Simulation summary

r2SCAN on HSE06 geometries predicts that the complex formed by carbon substituting for oxygen and magnesium substituting for hafnium in ordered Hf$_{0.5}$Zr$_{0.5}$O$_2$ (Pc) (polar orthorhombic phase, Hf and Zr in alternate (001) planes, charge +1, spin 1/2, on the O site with 2 Hf and 1 Zr at a mean 2.11 Å, about C1 symmetry, nucleus: Hf with 6 O at 2.10 to 2.27 Å and 1 C at 2.26 Å, 2.26 Å from the atom with the most spin) (remark: this charge is never the stable one) has a net unpaired spin inside the atomic Voronoi polyhedron of 0.054 electrons.
B2GP-PLYP-D3(BJ)//ωB97X-D3(BJ) predicts that the reaction TeH(NiPr$_2$)(g) + e⁻ → TeH⁺(g) + NiPr$_2$(g) + 2e⁻ (remark: not checked against measurements) has a 0 K thermochemical limit for the reaction of 10.62 eV.
RPBE predicts that Mo migration by the vacancy mechanism in Au (Fm-3m) (path: the lowest for long-range travel, on Au's site, paired with a vacancy of Au) (remark: the same calculation in PBEsol missed its lab check) has a lowest eigenvalue of the saddle-point elastic dipole tensor relative to the orientation-averaged ground state (positive for lattice expansion) of 1.1 eV, a middle eigenvalue of ΔP = P$_{saddle}$ − ⟨P$_{ground}$ state⟩, with ⟨ ⟩ the average over orientations (positive for lattice expansion) of 2.1 eV and a largest principal value of the saddle-point elastic dipole tensor relative to the orientationally averaged ground-state dipole tensor (positive for lattice expansion) of 7.4 eV.
optB88-vdW//rev-vdW-DF2 predicts that Co(CH$_2$CHCH$_2$)(CO)$_3$(ads) → Co(CH$_2$CHCH)(CO)$_3$(ads) + H(ads) on CoSi$_2$(111) (Si termination, Co precoverage 6.1 nm⁻²) (1.49 nm² cell) (remark: the same calculation in rev-vdW-DF2 missed its lab check on clean surfaces' barriers; further bonds break past the saddle) has a transition-state energy relative to the gas-phase reactant of -1.43 eV.
RPBE predicts that Ga at the Σ17 (410)[001] symmetric tilt grain boundary in fcc Cu (one solute atom per 0.79 nm²) (remark: only its sign in r2SCAN was checked against measurements) has a ΔW$_{sep}$ per solute atom (Rice-Wang), as-cleaved solute site, negative for embrittlement of -0.21 eV.
DFT-r2SCAN predicts that palladium substituting for scandium in cubic scandium(III) oxide (Ia$\bar{3}$) (on the 8a site with 6 O neighbours at a mean 2.12 Å) has a Bader charge of the Pd atom in charge state +1 of 1.50 e, a Bader charge of the Pd atom in charge state 0 of 1.26 e, a Bader charge of the Pd atom in charge state -1 of 1.02 e, a Bader charge of the Pd atom in charge state -2 of 0.58 e and a Bader charge of the Pd atom in charge state -3 of 0.04 e.
DFT-r2SCAN predicts that amorphous indium tin oxide (In:Sn = 1:1 in atomic ratio) with interstitial hydrogen (charge -1, as a hydroxyl whose O is bonded to Sn at 2.11 Å, Sn at 2.25 Å, with the next O 2.05 Å from H) (remark: a learned potential made the glass; this method's wavenumbers just missed their lab check) has an O-H stretching mode frequency (harmonic) of 3540 cm^-1, a bond length d(O-H) of 0.976 angstrom and a net atomic charge of H from Bader analysis of 0.60 e.
rev-vdW-DF2 gives the reaction SiClCH3* → SiCH3* + Cl* on Si/Ti-terminated C54-TiSi2(131) (axes a < b < c) a Si-Cl separation at the saddle point for the dissociating bond of 2.39 angstrom, a ν‡ (magnitude of the imaginary frequency, fixed slab) of 26 cm^-1, a q$_{Bader}$(ads) at the TS of -0.41 e and a ZPE correction to E$_a$,fwd of 0.00 eV.
PBEsol on HSE06 geometries predicts that interstitial vanadium in Ge (germanium) (at the measured lattice, charge +2, spin 3/2, about Td symmetry, nucleus: Ge with 4 Ge at 2.44 Å, 5.02 Å from the atom with the most spin, mean of 4 alike) (remark: the isotropic part lacks core polarization) has a ⁷³Ge Fermi contact hyperfine interaction of -4.50 MHz and a uniaxial part (A∥ − A$_{iso}$)/2 of the Ge-73 hyperfine tensor of -0.24 MHz.
r2SCAN+rVV10 on rev-vdW-DF2 geometries predicts that an ordered monolayer of the alkyne C20H38 (Si-H* + R-C≡CH → Si-CH=CHR*, R = octadecyl) on H-capped Si(110) (every first-layer Si bearing a single H) (remark: this kind of calculation missed its lab check) has a grafting density that minimizes the energy per molecule (candidates 3.19 and 4.79) of 3.19 molecules/nm².
r2SCAN+rVV10//rev-vdW-DF2 gives SiH$_3$SiH$_2$SiH$_2$ adsorbed at 2.9 PF$_3$ nm⁻² precoverage on the Ni-terminated δ-Ni$_2$Si(100) surface (axes b<a<c) (1.05 nm² cell) (remark: the same calculation in rev-vdW-DF2 missed its lab check on clean surfaces; the layer rearranges into a higher form than its reference, and a lower one may exist; an adsorbate has partly split) a formation energy relative to SiH$_4$(g) and H$_2$(g) of -3.19 eV and a weakening of adsorption relative to the clean surface (positive if weaker) of 0.97 eV.
RPBE//rev-vdW-DF2 predicts that the step Al(C$_2$H$_5$)* + H* ⟶ C$_2$H$_6$* + Al* on the mixed Al/Ru-terminated RuAl(110) slab (remark: this method puts whole depositions too far uphill) has a Δ$_r$E for separately adsorbed species of 0.57 eV.
DFT-r2SCAN gives Sb substituting for Si at the coincidence interface of Si-terminated NiSi2(111) with Si-terminated 3C-SiC(111) (substituting for Si 1.0 Å from the interface plane, one solute atom per 1.13 nm², matched at 9:13 surface cells, rotated by 13.9°, SiC strained by 2.9% and 2.9%) (remark: not checked against measurements; an idealized interface, with no sites tried inside the SiC) a bulk-to-segregation-site energy difference for the solute, substitutional in bulk NiSi$_2$ as reference (negative = exothermic segregation) of -0.80 eV.
HSE06 on r2SCAN+rVV10 geometries predicts that a two-layer ZrSSe on SnS$_2$ heterostructure in the AbC BaC stacking, with S-Zr-Se sequence from the bottom in the top layer (sites lettered from the bottom, anions in capitals, strained to a common lattice) (remark: not checked against measurements) has a VBM at Γ relative to the vacuum level above of -6.381 eV, a layer 1 character of the valence-band maximum (bottom layer = 1) of 0.00 %, a layer 2 character of the valence-band maximum (bottom layer = 1) of 100 %, a conduction band minimum at M relative to the top vacuum level of -5.068 eV, a projected weight of the lowest-energy conduction band state on layer 1 from the bottom of 10 % and a projected weight of the lowest-energy conduction band state on layer 2 from the bottom of 90 %.
r2SCAN molecular dynamics gives the recoil ejection of MoO from the surface of monolayer of MoS2, then modified (S replaced by 2 O: 8.6 per nm²) (kick along the outward normal to the group MoO as a whole with ligands that it shared with its neighbours, which has 3 Mo-S, 3 Mo-O and 1 O-Mo bonds to the surface and whose Mo lies 3.35 Å below the highest atom, 1.40 nm² cell at 0 K) (remark: not checked against measurements) an est. post-escape outward K.E. of MoO$_2$ (recoil energy 11.96 eV) of 0.23 eV, an est. post-escape outward K.E. of MoO$_2$ (recoil energy 12.62 eV) of 0.87 eV and an est. post-escape outward K.E. of MoO$_2$ (recoil energy 18.58 eV) of 6.31 eV.
LAK on r2SCAN geometries gives a Ga atom (bonded to 5 O; 3.53 Å from the defect) at an O vacancy holding one H (charge -1; as H on metal; the missing O was bonded to 3 Ga and 1 Zn; nearest metals Ga at 1.5 Å, Ga at 1.8 Å, Zn at 2.2 Å, Ga at 2.4 Å and Zn at 3.4 Å) in non-crystalline In–Ga–Zn oxide with [In]:[Ga]:[Zn] = 1:4:1 (remark: such values missed their lab check; a learned potential made the glass; it may ionize in a larger cell; metals trap two of the electrons, and in HSE06 such forms are almost never as stable as charge +1) a gallium-71 quadrupolar coupling C_Q of 12.8 MHz.
DFT-r2SCAN gives an O atom (bonded to 1 In and 3 Zn; 2.90 Å from the defect) at interstitial H (charge +1; as a hydroxyl; nearest metals Zn at 2.4 Å, Zn at 2.5 Å, Zn at 2.7 Å, In at 2.8 Å and Zn at 3.0 Å) in a-In-Zn-O (cation ratio In:Zn = 1:3) (remark: such values missed their lab check; a learned potential made the glass) a ¹⁷O quadrupolar coupling constant C_Q of 2.11 MHz and an EFG asymmetry parameter η of 0.78.
DFT-HSE06 predicts that the complex formed by copper substituting for zinc and interstitial lithium in ZnO (zinc(II) oxide) (charge +1, spin 1/2, about C1 symmetry, nucleus: O with 4 Zn at 1.96 to 1.98 Å, 4.87 Å from the atom with the most spin) has a ¹⁷O HFC principal value A$_{ii}$ (lowest in magnitude) of -0.64 MHz, a ¹⁷O HFC principal value A$_{ii}$ (second largest in magnitude) of -0.65 MHz, a ¹⁷O principal hyperfine coupling constant (largest in magnitude) of -2.53 MHz and a core spin-polarisation contribution to A$_{iso}$(¹⁷O) of 0.46 MHz.
r2SCAN+rVV10 on rev-vdW-DF2 geometries gives an ordered monolayer of the phosphonic acid C18H39O3P (R-PO(OH)2 → RPO3H* + ½ H2, R = octadecyl) on clean iridium (111) surface (3.93 molecules per nm², 1 per cell) (remark: not checked against measurements) a bare-substrate work function of 5.64 eV.
r2SCAN+rVV10 predicts that the reaction O(surface) + F2(g) → 2 F(surface) + 1/2 O2(g) on α-quartz SiO$_2$(0001) with 9.7 F per nm², after replacing 0.7 O per nm² by 2 F each (1.44 nm² cell) (remark: not checked against measurements) has a mean energy change of the reaction on going from zero to this coverage of -3.91 eV.
DD-PBE0 on HSE06 geometries gives Sc on Si's site next to interstitial O in 4H-SiC (P63mc) (4H polytype, charge +1, spin 1, on the quasi-cubic site of Si, about C1 symmetry, nucleus: Si with 4 C at 1.83 to 1.88 Å, 1.83 Å from the atom with the most spin, mean of 2 alike) (remark: the ground state is unsure; the isotropic part lacks core polarization) a Fermi-contact hyperfine coupling a for silicon-29 of 11.6 MHz and a ²⁹Si dipolar hyperfine coupling T (A∥ = a$_{iso}$ + 2T) of -0.21 MHz.
ωB97X-D3(BJ) predicts that the gas-phase addition MoO2Cl2 + GeH4 → Mo(GeH3O)(OH)Cl2 has a 298 K reaction entropy at 1 bar of -109.2 J/(mol K) and a ZPE contribution to the enthalpy of reaction of 11.5 kJ mol⁻¹.
DFT-HSE06 gives a Ge3≡Ge• dangling bond near the SiO$_2$/Ge(001) interface (1.1 Å into the Ge from interface 2, total charge +1, reaction: Ge-H + H in a bond of the channel → bare Ge + H2) (remark: one path at one site in one model; not checked against measurements) an E(initial) w.r.t. isolated neutral DB + gas-phase H$_2$ + hole at E$_{VBM}$(Ge) of 0.31 eV and an energy of the transition state with respect to a lone neutral dangling bond, a free H$_2$ molecule and a hole at the Ge VBM of 1.25 eV.
PBEsol ΔSCF on HSE06 geometries predicts that a Si atom (bonded to 3 O at 1.62 to 1.63 Å and 1 Si at 2.60 Å; 1.3 Å from the defect's centre; 3.5 Å into the amorphous SiO2 from the interface) at an O vacancy (charge 0; 3.4 Å into the amorphous SiO2 from the interface) in a stack of m-HfO$_2$(001)/a-SiO$_2$ heterostructure (remark: atoms' shifts narrowly missed their lab check; one small model of the interface; the frozen core made Si's shifts 12% too large in test molecules) has a Si 2p chemical shift relative to the same atom in the absence of the defect of -0.58 eV, an initial-state Si 2p binding energy shift relative to the same atom in the defect-free structure of 0.00 eV and a final-state term of ΔE$_B$(Si 2p) relative to the same atom in the defect-free model of -0.58 eV.